Computed values

| Formula | Space group | Case | Theory | Remark | Net spin moment of the cell [μB] | Largest spin moment on one atom [μB] |
|---|---|---|---|---|---|---|
| YGaN2 (yttrium gallium nitride) | P3m1, trigonal | Sr on the Y site (Sr_Y), 1 of 9 replaced | r2SCAN | - | 1 | 0.568 |
| MgZnO2 (magnesium zinc oxide) | Cmmm, orthorhombic | neutral vacancy on the Zn sublattice (V_Zn) (site 2 of 2), 24-atom supercell | AK13 | doubtful | 0.260 | 0.192 |
| Mo-Co-Ag compound Mo6CoAg | Pm-3, cubic | neutral Ag on the Co site (Ag_Co), 32-atom supercell | HSE12s | doubtful | 8.907 | 2.566 |
| In8Te3Se4S | P3m1, trigonal | P on the Se site (P_Se) (site 3 of 4), 1 of 12 replaced | LDA | doubtful: the moment doesn't fit the electron count, so bands are partly filled on this k-mesh | 0.546 | 0.136 |
| Ga5Al3P8 (gallium aluminum phosphide) | Pm, monoclinic | Sn on the P site (Sn_P) (site 1 of 8), 1 of 16 replaced | r2SCAN | doubtful: the moment doesn't fit the electron count, so bands are partly filled on this k-mesh | 0.556 | 0.103 |
| SrGeSe3 | C2/m, monoclinic | neutral vacancy on the Sr sublattice (V_Sr), 30-atom supercell | r2SCAN | - | 2.001 | 0.207 |
| MgGaAlO4 (magnesium gallium aluminum oxide) | C2/m, monoclinic | neutral vacancy on the Al sublattice (V_Al), 42-atom supercell | r2SCAN | - | 3 | 0.686 |
| Ga2In2SSe3 | P3m1, trigonal | neutral vacancy on the Ga sublattice (V_Ga) (site 2 of 4), 48-atom supercell | r²SCAN+D3(BJ) | doubtful: the moment doesn't fit the electron count, so bands are partly filled on this k-mesh | 0.625 | 0.046 |
| Na2AuCoO4 (sodium gold cobalt oxide) | Amm2, orthorhombic | F on the O site (F_O) (5-fold site), 1 of 16 replaced | r2SCAN | not the ground state | 9 | 2.476 |
| BaCuCoF6 | C2 | neutral F vacancy (site 3 of 3), 27-atom cell | r²SCAN+rVV10 | - | 11 | 2.707 |
| cubic double perovskite NbAlSr2O6 | - | Hf on the Nb site (Hf_Nb), 1 of 4 replaced | MS1 | doubtful | 0.332 | 0.028 |
| In6NAs5 | Cm, monoclinic | Sn on the As site (Sn_As) (site 2 of 3), 1 of 15 replaced | r2SCAN | doubtful: the moment doesn't fit the electron count, so bands are partly filled on this k-mesh | 0.871 | 0.180 |